{"formula": "aqueous conversion of [Sb(C2H3O2)(OH)2(H2O)] (seesaw, singlet, ligand bound by 1 carboxyl O) to [Sb(C2H3O2)(OH)2] (trigonal pyramidal, singlet, ligand bound by 1 carboxyl O)", "case": "balanced by liquid water; ligand, in any protonation state: acetate", "xc": "PBE0-D3(BJ)/SMD//B3LYP-D4 with no outer waters", "remark": "not checked against measurements", "Gibbs energy change under standard-state conditions at 25 °C [kJ/mol]": -8.2}
{"formula": "sapphire (Al2O3)", "case": "Mo_i", "xc": "r2SCAN with HSE06 band edges", "remark": "a lower state may be missing; an unsure finite-size correction; the guest may have taken a host atom's site", "zero-phonon transition energy for hole capture by the q = +2 defect [eV]": 4.49, "relaxation energy for hole capture in charge state +2 [eV]": 2.89, "emission linewidth at 300 K for hole capture by the +2 charge state [eV]": 1.05}
{"formula": "calcium- and germanium-codoped wurtzite GaN, with 25% and 25% of cation sites occupied, respectively", "case": "cell and ions relaxed to zero stress, one Ga24Ca12Ge12N48 SQS cell, single ferroelectric domain", "xc": "r2SCAN+rVV10", "remark": "this method missed its lab check", "d33 piezoelectric coefficient [pm/V]": 7.7, "d31 piezoelectric coefficient [pm/V]": -3.5, "d15 piezoelectric coefficient [pm/V]": -3.5, "film piezoelectric modulus d33,f under substrate clamping, along c [pm/V]": 4.65}
{"formula": "gaseous IrHF3", "case": "name: trifluorohydridoiridium", "xc": "ωB97M-V without VV10//ωB97X-D3(BJ)", "remark": "not checked against measurements", "mean static electronic polarizability ⟨α⟩ [Å3]": 5.80}
{"formula": "a-MoO3 surface (4.1 OH nm⁻²) representing the native oxide of molybdenum", "case": "reaction O-H* + MoCl5 → O-MoCl4* + HCl at a full inhibitor layer of aniline (bound by aniline + OH* → C6H6N* + H2O; 2.7 per nm²), supercell area of 1.46 nm²", "xc": "HSE06-D3(BJ)//r2SCAN+rVV10", "remark": "not checked against measurements; one patch of a glass that a learned potential made", "ΔE, separated reactants → separated products [eV]": -1.05}
{"formula": "amorphous InGaZnO4 (cooled at 270 K/ps)", "case": "O atom (of a hydroxyl; neighbours Ga at 1.93 Å (which has 4 O), Ga at 2.05 Å (5 O), In at 2.57 Å (5 O); H at 0.982 Å; 0.98 Å from the defect) at interstitial H (charge +1; as a hydroxyl; nearest metals Ga at 2.3 Å, Ga at 2.5 Å, In at 3.2 Å, Ga at 3.4 Å and In at 3.5 Å)", "xc": "r2SCAN", "remark": "such values missed their lab check; a learned potential made the glass; includes a lasting rearrangement of the glass; the sign means little, as η is near 1", "electric quadrupole coupling constant C_Q of the O-17 nucleus [MHz]": 5.51, "quadrupole asymmetry parameter η": 0.93}
{"formula": "EI fragmentation WOCl4(OH2) + e⁻ → [H2O]⁺ + WOCl4 + 2e⁻ (gas phase)", "xc": "ωB97M-V//ωB97X-D3(BJ)", "remark": "not checked against measurements", "0 K thermochemical threshold energy [eV]": 13.12}
{"formula": "Al", "sg": "Fm-3m, no. 225", "case": "unsupported (111) film with a thickness of 1.15 nm, made, thickness of 5 atomic planes", "xc": "RPBE on rescaled r2SCAN geometries", "remark": "this method missed its lab check on elements' work functions", "work function [eV]": 4.03}
{"formula": "c-ZrO2 (111) slab in vacuum (Fm-3m, 4 cation layers)", "case": "bare slab, symmetry preserved", "xc": "r2SCAN+rVV10", "remark": "the same calculation in HSE06 missed its lab check; keeps its phase only while its symmetry is held; the k-mesh can miss a band edge", "ionisation potential from the bulk valence band maximum averaged over the two faces [eV]": 7.16}
{"formula": "clean TiN(100) surface", "case": "N atom (in C9H24HfN3; bonded to 2 C and Hf) of the adsorbed product of the step Hf(NEtMe)4 → Hf(NEtMe)3* + NEtMe*, adsorption density 0.86 nm⁻²", "xc": "PBEsol ΔSCF on r2SCAN+rVV10 geometries", "remark": "its lab check passed, but had no case like this; the product may have lower forms; the hole is probably overscreened in this small cell", "N 1s core-level binding energy relative to E_F (calibrated against one experimental peak) [eV]": 399.10, "N 1s BE shift from the substrate signal [eV]": 1.67}
{"formula": "[CrO2F4]²⁻ dissolved in water", "case": "geometry: octahedral, multiplicity: 1", "xc": "ωB97M-V/SMD//B3LYP-D4 with no outer waters", "highest occupied MO energy [eV]": -10.437, "energy of the lowest unoccupied molecular orbital (which may be diffuse) [eV]": -1.444, "solvation energy from a continuum solvent model [kJ/mol]": -892.9, "electric dipole moment with respect to the center of mass [D]": 5.09}
{"formula": "amorphous Ga-Zn oxide (Ga:Zn = 1:2)", "case": "Zn atom (bonded to 4 O; 2.48 Å from the defect) at an O vacancy holding two H (charge +2; as one H on metal and a hydroxyl; the missing O was bonded to 2 Ga and 1 Zn; nearest metals Ga at 1.8 Å, Ga at 1.9 Å, Zn at 2.3 Å, Zn at 2.7 Å and Zn at 3.6 Å)", "xc": "LAK on r2SCAN geometries", "remark": "such values missed their lab check; a learned potential made the glass; the sign means little, as η is near 1", "C_Q(⁶⁷Zn) [MHz]": -19.6}
{"formula": "diamond cubic Si", "case": "nearest-neighbor O_i–N_i pair, charge 0, spin 1/2, about Cs symmetry, nucleus: Si with 1 N at 1.72 Å and 2 Si at 2.29 Å, with the most spin", "xc": "HSE06", "remark": "this charge is never the stable one", "N↑ − N↓ in the atom's Voronoi cell [electrons]": 0.431, "s-orbital spin population in the atom's PAW sphere [electrons]": 0.023, "atomic p spin population ρ_p (PAW sphere) [electrons]": 0.149, "d-projected spin magnetization within the atom's PAW sphere [electrons]": 0.003}
{"formula": "the gas-phase reaction Zn(OtBu)2 + H2O → Zn(OH)(OtBu) + tBuOH", "xc": "ωB97M-V//PBE0-D3(BJ)", "remark": "not checked against measurements", "ΔrH(298 K) [kJ/mol]": 0.6, "G(products) − G(reactants) at 298 K and 1 bar [kJ/mol]": -11, "G(products) − G(reactants) at 500 K and 1 bar [kJ/mol]": -21, "G(products) − G(reactants) at 700 K and 1 bar [kJ/mol]": -31}
{"formula": "formation of Si(OH)3(OP(O)(OH)2) and H2SO4 from Si(OH)3(OS(O)2(OH)) and H3PO4 in water", "case": "1 M in pure H2O, no dissociation, no explicit solvent waters", "xc": "ωB97M-V/C-PCM//B3LYP-D4", "remark": "checked against only a few measurements", "ΔG of reaction (25 °C) [kJ/mol]": -8.7}
{"formula": "TMCS on bare W(110)", "case": "molecular adsorbate, areal density 0.88 nm⁻²", "xc": "r2SCAN+rVV10", "remark": "at best metastable, as a reacted form is lower in r2SCAN+rVV10", "net charge of the adsorbed species by Bader partitioning [e]": -0.04, "work function change upon adsorption [eV]": -1.22}
{"formula": "TiBr3 + HBr abstraction channel of the gas-phase H + TiBr4 reaction", "xc": "transition-state theory with Eckart tunneling on ωB97M-V//ωB97X-D3(BJ)", "remark": "not checked against measurements", "log10(k_∞/k_coll) at 100 °C": -4.1, "log10(k_∞/k_coll) at 200 °C": -3.5, "log10(k_∞/k_coll) at 300 °C": -3.1, "log10(k_∞/k_coll) at 400 °C": -2.7}
{"formula": "the aqueous conversion of [VO(H2O)5]²⁺ (octahedral, doublet) to [VO(H2O)4]²⁺ (square pyramidal, doublet)", "case": "balanced by liquid water", "xc": "r2SCAN-D4/SMD//B3LYP-D4 with no outer waters", "remark": "not checked against measurements", "Gibbs energy change under standard-state conditions at 25 °C [kJ/mol]": 28.2}
{"formula": "CuS2", "sg": "Pnnm, no. 58", "xc": "r2SCAN + Boltzmann transport", "remark": "this method missed its lab check", "phonon-limited electrical resistivity along a at 295 K [μΩ·cm]": 17.1, "electron-phonon resistivity at 295 K along [010] [μΩ·cm]": 25.8, "electron-phonon resistivity at 295 K along [001] [μΩ·cm]": 24.4, "directionally averaged electron-phonon resistivity at 295 K [μΩ·cm]": 21.7}
{"formula": "gas-phase reaction TeH(NHMe) → Te + MeNH2", "xc": "transition-state theory on PBE0-D3(BJ)", "remark": "not checked against measurements; the products need a change of spin", "log10 of the high-pressure-limit unimolecular rate constant k∞ in s⁻¹ at 200 °C": -2.6, "log10 of the high-pressure-limit unimolecular rate constant k∞ in s⁻¹ at 300 °C": 0.1, "log10 of the high-pressure-limit unimolecular rate constant k∞ in s⁻¹ at 400 °C": 2.1}
{"formula": "CHNH* ⟶ HCN* + H* at the Al-terminated (110) facet of γ-phase TiAl", "xc": "harmonic transition-state theory on RPBE//rev-vdW-DF2", "decadic logarithm of the forward rate coefficient in s⁻¹ at 200 °C": 9.3, "decadic logarithm of the forward rate coefficient in s⁻¹ at 300 °C": 10.0, "decadic logarithm of the forward rate coefficient in s⁻¹ at 400 °C": 10.5, "log10 of the reverse rate constant in s⁻¹ at 300 °C, per site at unit coverages": 2.5}
{"formula": "amorphous In-Ga-O with In:Ga = 3:1", "case": "O atom (bonded to 3 In; 3.39 Å from the defect) at interstitial H (charge +1; as a hydroxyl; nearest metals In at 2.5 Å, In at 2.7 Å, In at 2.7 Å, Ga at 2.8 Å and Ga at 2.9 Å)", "xc": "r2SCAN", "remark": "not checked against measurements; a learned potential made the glass; includes a lasting rearrangement of the glass; without the cell's charged background, about 0.2 eV higher per unit of positive charge; with the core hole its sign may differ", "initial-state contribution to the O 1s binding energy shift from the average over O atoms in the defect-free film [eV]": -0.38, "O 1s binding energy shift without final-state effects, relative to the same atom in the absence of the defect [eV]": -0.02}
{"formula": "clean Ru(0001)", "case": "one impact of a neutral 25 eV Ar atom, 0° off normal, aimed 0.1 Å from the uppermost Ru, initial line of flight 0.10 Å from top Ru and 1.48 Å from Ru at depth 2.0 Å, T_sub = 0 K, depth w.r.t. the uppermost host atom (+ below, − above)", "xc": "r2SCAN molecular dynamics", "remark": "one trajectory, not a mean", "total kinetic energy of the slab atoms after 1.2 fs [eV]": 0.00, "total kinetic energy of the slab atoms after 7.1 fs [eV]": 0.00, "total kinetic energy of the slab atoms after 13 fs [eV]": 0.00, "total kinetic energy of the slab atoms after 19 fs [eV]": 0.00, "total kinetic energy of the slab atoms after 25.5 fs [eV]": 0.89, "total kinetic energy of the slab atoms after 28.4 fs [eV]": 4.69}
{"formula": "gas-phase DEA reaction C2F3 + e⁻ → C2F2⁻ + F", "case": "parent molecule: trifluorovinyl radical", "xc": "PBE0-D3(BJ)//ωB97X-D3(BJ)", "remark": "not checked against measurements", "0 K thermochemical threshold energy [eV]": 2.73}
{"formula": "gas-phase dissociation Zr(NMe2)(OH)2 → Zr(OH)2 + NMe2", "xc": "PBE0-D3(BJ)//ωB97X-D3(BJ)", "remark": "not checked against measurements; a ground state's spin is unsure", "bond dissociation energy at 0 K [eV]": 3.93}
{"formula": "clean strained Ge(001)-(2×1), ε_∥ = +1.5%", "case": "reaction SiH4(g) → SiH3* + H* (dissociative adsorption) at the two atoms of one dimer (bare Ge and bare Ge), surface supercell of 2.64 nm²", "xc": "r2SCAN+rVV10", "d(Si–Ge) at the TS (bond formed) [angstrom]": 2.73, "d(H–Ge) at the TS (bond formed) [angstrom]": 1.70, "d(Si–H) at the TS (bond cleaved) [angstrom]": 1.74, "lower limit of the transition-state imaginary frequency [cm^-1]": 242}
{"formula": "EtOH adsorbed on bare bixbyite In2O3(111)", "case": "molecular adsorbate, areal density 0.56 nm⁻²", "xc": "r2SCAN+rVV10", "adsorption energy, negative when adsorption is favourable [eV]": -1.24}
{"formula": "an isolated pair of neutral Sr and Pd atoms", "case": "lowest electronic state found, the interaction energy over the bare nuclei's repulsion", "xc": "scalar-relativistic r2SCAN", "remark": "not checked against measurements", "V(r)/[Z₁Z₂e²/(4πε₀r)] at a separation of 1.3 Å": 0.00235, "V(r)/[Z₁Z₂e²/(4πε₀r)] at a separation of 1.4 Å": 0.00155, "V(r)/[Z₁Z₂e²/(4πε₀r)] at a separation of 1.5 Å": 0.000989, "V(r)/[Z₁Z₂e²/(4πε₀r)] at a separation of 1.6 Å": 0.000591, "V(r)/[Z₁Z₂e²/(4πε₀r)] at a separation of 1.8 Å": 0.000120, "V(r)/[Z₁Z₂e²/(4πε₀r)] at a separation of 2 Å": -0.000105}
{"formula": "GaAs (space group F-43m) doped with 6.9×10²⁰ cm⁻³ Si occupying 3.12% of the As sublattice", "case": "non-SOC calculation, ordered array of neutral impurities, host at its undoped r2SCAN lattice constants", "xc": "TASK on r2SCAN geometries", "remark": "the same calculation in HSE06 missed its lab check", "calculated energy gap change due to doping, between the band edges of host character [eV]": -0.029}
{"formula": "polar dissociation of an isolated RuH2Cl2 molecule by electron impact to isomerized RuH2Cl⁺ and Cl⁻", "xc": "B2GP-PLYP-D3(BJ)//ωB97X-D3(BJ)", "remark": "not checked against measurements; a ground state's spin is unsure", "0 K thermochemical threshold energy [eV]": 8.43}
{"formula": "Cu", "sg": "Fm-3m", "case": "C-Cl pair (interstitial C and Cl on Cu's site), 108-site supercell, 3.93 Å apart, sharing 1 host neighbour, C beside 6 Cu", "xc": "r2SCAN", "remark": "not checked against measurements; may not be converged with the k-mesh", "binding energy (positive for attraction) [eV]": 0.005}
{"formula": "oxidation of the Si–Si bond in the silicon cluster model Si(OH)3–SiH3 by aqueous peracetic acid", "case": "with 3 extra water molecules treated explicitly, 1 mol L⁻¹ etchant, oxidation via a multistep mechanism", "xc": "ωB97M-V/SMD//B3LYP-D4", "remark": "this method missed its lab check", "gas-phase electronic contribution to the activation free energy at 25 °C [kJ/mol]": -2.5, "continuum solvation component of the Gibbs free energy barrier at 25 °C [kJ/mol]": 20.1, "zero-point vibrational energy (ZPVE) contribution to the Gibbs energy of activation at 25 °C [kJ/mol]": 8.7, "thermal enthalpy contribution to ΔG‡ at 25 °C [kJ/mol]": -4.2, "−TΔS‡ at 25 °C [kJ/mol]": 61.8}